First-principles data

Calculations on AsCu₃Te₄ (P6₃mc, hexagonal) with r2SCAN meta-GGA yield a ρ of 6.10 g/cm^3, a ΔE vs. competing phases of 18 meV per atom, a cohesive energy Ec of 3.01 eV atom⁻¹ and a Fermi-level density of states of 0.33 per eV per atom.

Calculations on LiCuZn4In2Te8 (P-42m) with r²SCAN+rVV10 yield a formation energy of -0.5 eV atom⁻¹.

With r²SCAN+rVV10, we obtain for Mg3Sb2As2O6F6 (Fmm2) a shear modulus μ of 40 GPa and a Young's modulus of 102 GPa.

With r2SCAN meta-GGA, we obtain for CaO₈SrW₂ (I4̄, tetragonal) a ρ of 6.23 g/cm^3, a ΔE vs. competing phases of 8 meV per atom and a cohesive energy Ec of 6.42 eV atom⁻¹.

Calculations on CoNi₃Te₈ (P2/m, monoclinic) with r2SCAN meta-GGA yield a shear modulus μ of 36 GPa and a Young's modulus of 88 GPa.

Calculations on the AlW₃ (310) surface (Pm3̄n, cubic) with r2SCAN meta-GGA yield a workfunction of 4.5 eV.

Calculations on CdNa₂S₄Sn (I4̄, tetragonal) with r²SCAN+rVV10 yield a ρ of 3.26 g/cm^3, a ΔE vs. competing phases of 51 meV per atom and a cohesive energy Ec of 3.35 eV atom⁻¹.

Calculations on the (202̄3) facet of lanthanum phosphide (LaP) (P6₃/mmc, hexagonal) with r2SCAN meta-GGA yield a surface energy γ of 0.9 J m⁻².

Calculations on sanbornite (barium disilicate) with r²SCAN+rVV10 yield a formation energy of -3.2 eV atom⁻¹. When it is measured, the formation enthalpy is -2553.1 kJ/mol (298 K).

With r²SCAN+D4, we obtain for Cu₂I₆Zr (Pc, monoclinic) a computed energy band gap of 1.5 eV.

With r2SCAN meta-GGA, we obtain for Ba₃O₅Ru (P4/mmm, tetragonal) (remark: the magnetic order is undecided) a highest magnetic moment on any atom of 1.11 Bohr magnetons, a Js of 0.16 T, a magnitude of the spin polarization at the Fermi level of 90 % and an E(lowest non-FM order) − E(FM) of 0.0 meV per magnetic atom.

Calculations on BiClHgO₂ (P2₁/m, monoclinic) with r²SCAN+D4 yield a ΔE vs. competing phases of 26 meV per atom.

With r²SCAN+rVV10, we obtain for InSbSe₃ (P321, trigonal) a formation energy of -0.5 eV atom⁻¹.

Calculations on the CrF₆Na (111) surface (Pnma, orthorhombic) with r²SCAN+U+rVV10 yield a surface energy γ of 0.3 J m⁻².

Calculations on Au₂In₃Sn (Pn3̄m, cubic) with r2SCAN meta-GGA yield a magnetization M of 0.0 Bohr magnetons per atom.

With r2SCAN meta-GGA, we obtain for Al₃Mn₂Si (C2, monoclinic) a shear modulus μ of 73 GPa and a Young's modulus of 179 GPa.